First-principles data

Within r2SCAN meta-GGA, a S<sub>C</sub> center in AlZr<sub>3</sub>C<sub>2</sub> MAX phase (on 1 of 12 sublattice sites) is found to have a density of states within about 0.4 eV of the Fermi level of 0.286 states/eV per atom.
Within DFT (PBEsol), V<sub>4</sub>SbSe<sub>8</sub> (I-4m2) is found to have a density of states within about 0.4 eV of the Fermi level of 0.619 states/eV per atom, a spin polarisation near the Fermi level of -9.92 % and a largest spin moment on one atom of 0.855 μB.
Cu<sub>2</sub>Au<sub>3</sub> (P-3m1) was studied in r2SCAN-L, where its density of states within about 0.4 eV of the Fermi level equals 0.316 states/eV per atom.
An Ag<sub>Ti</sub> center (site 3 of 3) in Ti<sub>3</sub>Ta<sub>4</sub>C<sub>7</sub> (R3m) (x_Ag = 11.1%) was studied in DFT (PBEsol), where its density of states within about 0.4 eV of the Fermi level equals 0.327 states/eV per atom.
Within r2SCAN meta-GGA, an Al<sub>W</sub> center in orthorhombic tungsten diphosphide (x_Al = 25%) is found to have a density of states within about 0.4 eV of the Fermi level of 0.273 states/eV per atom.
Within DFT (PBEsol), a neutral V<sub>Ti</sub> center in IrTiGe (P-62c) (supercell size: 36 atoms) is found to have a density of states within about 0.4 eV of the Fermi level of 0.518 states/eV per atom.
A neutral Ni<sub>Y</sub> center in Ni<sub>4</sub>YMg (F-43m) (supercell size: 24 atoms) was studied in HSE06 hybrid DFT, where its density of states within about 0.4 eV of the Fermi level equals 0.678 states/eV per atom.
A neutral Cu<sub>Mg</sub> center in ZnCuLaMg (F-43m) (supercell size: 32 atoms) was studied in DFT (PBEsol), where its density of states within about 0.4 eV of the Fermi level equals 0.558 states/eV per atom.
La<sub>4</sub>Po<sub>3</sub>Te (Pm-3m) was studied in HSE06 hybrid DFT, where its density of states within about 0.4 eV of the Fermi level equals 0.656 states/eV per atom, its highest zone-centre vibration of the computed cell equals 134.8 cm⁻¹ and its energy of mixing from LaPo and LaTe in the Fm-3m structure equals 6.011 meV/atom.
A neutral O interstitial in Ru2CuAl3 (P4/mmm) (24-atom cell) was studied in HSE06 hybrid DFT (remark: doubtful), where its density of states within about 0.4 eV of the Fermi level equals 0.192 states/eV per atom.
Within BEEF-vdW, a neutral V<sub>Zr</sub> center (site 5 of 5) in Zr<sub>4</sub>CN<sub>3</sub> (P-1) (supercell size: 32 atoms) is found to have a density of states within about 0.4 eV of the Fermi level of 0.246 states/eV per atom.
A Sb<sub>S</sub> center (5-fold site) in NpS<sub>2</sub> (P4/nmm) (x_Sb = 6.25%) was studied in OFR2, where its density of states within about 0.4 eV of the Fermi level equals 1.198 states/eV per atom, its spin polarisation near the Fermi level equals 69.26 %, its net spin moment of the cell equals 26.55 μB and its largest spin moment on one atom equals 3.467 μB.
Within r2SCAN meta-GGA, In substituting for Pb in Ba4ScPb3O12 (Im-3m) (1 in 6) is found to have a density of states within about 0.4 eV of the Fermi level of 0.704 states/eV per atom.
Ga<sub>9</sub>Ir<sub>2</sub>Y<sub>3</sub> (C2/m) was studied in HSE06 hybrid DFT, where its density of states within about 0.4 eV of the Fermi level equals 0.201 states/eV per atom.
A neutral V<sub>Ge</sub> center (next to 2 C) in Ge<sub>3</sub>C<sub>2</sub> (Imm2) (supercell size: 30 atoms) was studied in HSE06 hybrid DFT, where its density of states within about 0.4 eV of the Fermi level equals 0.118 states/eV per atom.
A neutral Pt<sub>Si</sub> center (9-fold site) in NiPt<sub>2</sub>Si<sub>4</sub> (R-3m) (supercell size: 28 atoms) was studied in HSE06 hybrid DFT, where its density of states within about 0.4 eV of the Fermi level equals 0.276 states/eV per atom.
A Ge<sub>Si</sub> center (site 2 of 3) in NiPt<sub>3</sub>La<sub>2</sub>Si<sub>4</sub> (C222) (on 1 of 12 sublattice sites) was studied in r2SCAN+SOC, where its density of states within about 0.4 eV of the Fermi level equals 0.507 states/eV per atom.
A Mo<sub>Ta</sub> center (next to 4 Nb and 4 Ta) in Nb<sub>2</sub>Ta<sub>3</sub> (I4/mmm) (on 1 of 15 sublattice sites) was studied in MS-PBEl, where its density of states within about 0.4 eV of the Fermi level equals 1.294 states/eV per atom.
Within DFT (PBEsol), a neutral H<sub>i</sub> center in CuPt<sub>8</sub> (I4/mmm) (supercell size: 27 atoms) is found to have a density of states within about 0.4 eV of the Fermi level of 1.214 states/eV per atom.
Within r2SCAN meta-GGA, a Ti<sub>Mo</sub> center (next to 4 Mo, 2 Ta and 2 W) in Mo<sub>3</sub>W<sub>3</sub>Ta<sub>2</sub> (Pmm2) (on 1 of 12 sublattice sites) is found to have a density of states within about 0.4 eV of the Fermi level of 0.499 states/eV per atom.
A neutral Ca-on-Pd antisite (4-fold site) in Ca2PtPd3Si4 (P-4m2) (40-atom cell) was studied in r2SCAN meta-GGA, where its density of states within about 0.4 eV of the Fermi level equals 0.399 states/eV per atom.
D019 SnTi<sub>3</sub> (P6<sub>3</sub>/mmc) was studied in WC, where its density of states within about 0.4 eV of the Fermi level equals 1.254 states/eV per atom.
Bi substituting for Ge (site 4 of 4) in SnGe (Cm) (1 in 16) was studied in SOGGA, where its density of states within about 0.4 eV of the Fermi level equals 0.236 states/eV per atom.
Within MS0, In<sub>2</sub>PtHf<sub>6</sub> (P-62m) is found to have a density of states within about 0.4 eV of the Fermi level of 0.934 states/eV per atom.